Q: What does GGA-PBEsol give for GeSeTe in I212121?
A: The a is 5.805 Å, the b-axis lattice constant is 6.078 Å, the lattice parameter c is 10.16 Å, the crystallographic density Dx is 5.175 g cm⁻³, the mean nearest-neighbor separation is 2.459 Å and the average distance from Ge to its 4 nearest neighbors is 2.491 Å.
In the lab, GeSeTe (β) shows a density of 5.2 g/cm³ (after shock compression).

Q: What does r²SCAN give for Y substituting for Ba in BaCoSi2 in Pmmn (1/8 substitution)?
A: The a is 3.875 Å, the b-axis lattice constant is 6.409 Å, the lattice parameter c is 6.374 Å, the average bond length at the dopant site (20 nearest neighbors) is 3.602 Å and the volumetric strain based on volume per atom is -2.114 %.

Q: What does r²SCAN give for K2HF in R-3m?
A: The a is 3.862 Å and the lattice parameter c is 18.93 Å.

Task: estimate the r²SCAN+D3(BJ) result for N substituting for O (2-fold site) in CuSO3 in C2/m (1/18 substitution).
Answer: a 6.466 Å, b-axis lattice constant 6.953 Å, lattice parameter c 6.641 Å, ⟨dNN⟩ at the dopant site 1.509 Å and volumetric strain based on volume per atom -0.021 %